Simulation summary

Crystal; Space group; Case; Theory; Remark; Result
monoclinic HfO2; P21/c; Mg_Hf defect, charge 0, atom: O with 1 O at 1.50 Å, 1 Mg at 2.06 Å and 1 Hf at 2.19 Å, 2.1 Å from the defect; r2SCAN meta-GGA; -; "O Bader charge q (ground state) -0.74 e; Δq_Bader(O) relative to the pristine bulk 0.55 e"
silanol-terminated SiO2(101) in the α-cristobalite structure, α_OH = 4.9 OH/nm² (single silanols only); -; "reaction Al-O-H* + Hf(NMe2)4 → Al-O-Hf(NMe2)3* + HNMe2 (next cycle's ligand exchange; following O-H* + AlMe3 → O-AlMe2* + CH4 and then O-AlMe2* + H2O → O-AlMe(OH)* + CH4 and then O-AlMe(OH)* + H2O → O-Al(OH)2* + CH4; the grafted Al is bonded to one O and one OH of the surface), 1.63 nm² surface cell"; r²SCAN+rVV10; other bonds change too; "zero-point energy correction to the activation energy from the adsorbed state -0.10 eV; ZPE correction to the transition state energy, referenced to the separated reactants -0.05 eV; zero-point vibrational energy (ZPVE) correction to the reaction energy between separated reactants and separated products 0.03 eV"
α-MoSi2; I4/mmm; Ge_Si defect; RPBE; not checked against measurements; "P_min, lowest principal value of the elastic dipole tensor P_ij (P > 0 for expansion) 3.1 eV; median of the three elastic dipole tensor eigenvalues (positive when the crystal tends to expand) 3.1 eV; largest principal value of the elastic dipole tensor (positive for lattice expansion) 4.0 eV"
gas-phase reaction Pt(CO)3(CNMe) → Pt(CO)2(CNMe) + CO; -; CNMe: methyl isocyanide; ωB97M(2)//PBE0-D3(BJ); not checked against measurements; BDE at 298 K 58.5 kJ/mol
cubic Cu; Fm-3m; Co substituting for Cu at the unstable stacking fault for 1/6[11-2] slip on (111); PBEsol on r²SCAN geometries; not checked against measurements; "segregation energy at the site closest to the fault plane (negative = bound) 0.045 eV; E_seg at the most stable site near the fault, negative for binding -0.006 eV"
Si32P4O74 supercell representing PSG with Si/P = 8; -; one CO molecule, bottleneck geometry for a single cell: centre to nearest atom of the empty glass 2.22 Å, ring composition 9 Si, 1 P and 10 O, shortest guest–glass separation C···O 2.46 Å; r²SCAN on r²SCAN+rVV10 geometries; "not checked against measurements; the glass is a bond-switching model"; "activation energy for permeation, from the gas phase to the top of the easiest path through the glass 1.19 eV; migration energy E_m (deepest site to the peak of the lowest-barrier path across the glass) 1.30 eV"
Si at the coincidence interface of Cu(111) with Ru(0001); -; one solute atom per 0.72 nm², matched at 13:12 surface cells, rotated by 16.1°, Ru strained by -2.7% and -2.7%; r2SCAN meta-GGA; "not checked against measurements; an idealized interface, with no sites tried inside the Ru"; impurity segregation energy from substitutional solution in bulk copper, energetically most favourable site (negative if bound) -0.51 eV
Ti on the Ga site at the 180° domain boundary on the (10-10) plane in wurtzite GaN; -; zigzag inversion domain boundary (IDB*), charge state q = +1, one defect per 99 Å² of wall; HSE06 on r²SCAN+rVV10 geometries; "not checked against measurements; uncorrected for its images' field, which can attract the wall"; "trapping energy of the defect at the domain wall, positive if attractive 0.140 eV; magnitude of the defect energy difference between the two domains 0.001 eV"
bare Ir(111) surface; -; ordered monolayer of the carboxylic acid C19H38O2 (R-COOH → RCOO* + ½ H2, R = octadecyl), molecules packed at 3.93 per nm², 1 to a cell; rev-vdW-DF2; "not checked against measurements; a thicker slab probably binds a little more strongly"; "SAM formation energy per molecule vs the unfunctionalized surface and gas-phase precursor (negative if exothermic) -2.25 eV; areal reaction energy ΔE/A (uncoated surface and gas as reference, ΔE < 0 favorable) -8.8 eV/nm²"
GaN(0001) with 75% of the surface Ga atoms terminated by OH and 25% by H2O, after adsorption of 1.9 HCl/nm²; -; 1.05 nm² surface cell; r²SCAN+rVV10; "a rebuilt layer, which a real surface needn't reach; the polar slab has an unscreened field; the starting surface has a lower form"; "q_H from Bader charge analysis, averaged over added H with 1 N in the first coordination shell 0.38 e; ⟨d(H–N)⟩ for added H bonded to 1 N 1.018 Å"
amorphous oxide of In and Ga in the atomic ratio 2:1; -; "O atom (bonded to 2 In and 2 Ga; to 1 In and 2 Ga without the defect; 2.85 Å from the defect) at an O vacancy holding one H (charge -1; as H on metal; the missing O was bonded to 2 In and 1 Ga; nearest metals In at 1.4 Å, In at 1.9 Å, Ga at 2.2 Å, In at 3.4 Å and In at 3.4 Å)"; LAK on r²SCAN geometries; "such values missed their lab check; a learned potential made the glass; metals trap two of the electrons, and in HSE06 such forms are almost never as stable as charge +1"; C_Q (e²qQ/h) of ¹⁷O 2.34 MHz
Si; -; C_i–Sb_Si complex, charge +2, spin 1/2, about Cs symmetry, nucleus: Si with 1 C at 1.85 Å and 3 Si at 2.34 to 2.43 Å, 1.85 Å from the atom with the most spin; r²SCAN on HSE06 geometries; the isotropic part lacks core polarization; "A_iso(²⁹Si) 24.8 MHz; anisotropic HF interaction constant b for ²⁹Si (defined by A∥ = a + 2b) -1.14 MHz"